tetragonal Nb2TaC3(1 0 0) slab in P4/nmm, 7.9 Å thick | r2SCAN | mean distance to the nearest neighbour: 2.143 Å | distance between the film's outermost nuclei: 6.341 Å | shortest distance between two atoms: 2.081 Å
monoclinic CaAs2(0 1 0) slab in P21/m, 5.7 Å thick | r2SCAN | mean distance to the nearest neighbour: 2.569 Å | distance between the film's outermost nuclei: 4.196 Å | shortest distance between two atoms: 2.304 Å
Si2C in P2/m, (010) surface, 7.7 Å film | r2SCAN | mean distance to the nearest neighbour: 1.861 Å | distance between the film's outermost nuclei: 5.873 Å | shortest distance between two atoms: 1.392 Å
Pt8Ni in I4/mmm, (100) surface, 8.2 Å film | PBEsol | mean distance to the nearest neighbour: 2.646 Å | distance between the film's outermost nuclei: 6.675 Å | shortest distance between two atoms: 2.601 Å
RhNb4Ta3, (110) film, ~9 Å thick, outermost Nb replaced by Zr | PBEsol | mean distance to the nearest neighbour: 2.724 Å | height between the outermost atoms: 7.262 Å | distance from a replaced site to the nearest atom of the rest of the film: 2.783 Å
trigonal Al2In2P3As(11-20) slab in P3m1, 6.1 Å thick | HSE06 | mean distance to the nearest neighbour: 2.418 Å | distance between the film's outermost nuclei: 4.608 Å | shortest distance between two atoms: 2.308 Å
Ti2SnPtSe8 in C2/m, sheet, 1 layer | HSE06+D3 | mean distance to the nearest neighbour: 2.553 Å | height between the outermost atoms: 3.164 Å | lattice constant a: 3.644 Å | lattice constant b: 12.34 Å
tetragonal Pt3Mo(1 0 0) slab in I4/mmm, 5.8 Å thick | r2SCAN | mean distance to the nearest neighbour: 2.696 Å | distance between the film's outermost nuclei: 3.823 Å | shortest distance between two atoms: 2.684 Å
orthorhombic Cs2S (cesium sulfide) in Pnma, (1 1 0) surface plane, 13.5 Å thick | HSE06 | mean distance to the nearest neighbour: 3.386 Å | distance between the film's outermost nuclei: 13.16 Å | shortest distance between two atoms: 3.250 Å
monoclinic ZnCa5O6(0 1 0) slab in C2/m, 5.0 Å thick | HSE06 | mean distance to the nearest neighbour: 2.244 Å | distance between the film's outermost nuclei: 3.119 Å | shortest distance between two atoms: 2.182 Å
orthorhombic BiAl2SbO8(1 0 0) slab in Cmmm, 9.6 Å thick | r2SCAN | mean distance to the nearest neighbour: 1.917 Å | distance between the film's outermost nuclei: 8.893 Å | shortest distance between two atoms: 1.818 Å
trigonal RuPbTeO6(11-20) slab in P312, 5.3 Å thick | PBEsol | mean distance to the nearest neighbour: 1.877 Å | distance between the film's outermost nuclei: 5.236 Å | shortest distance between two atoms: 1.665 Å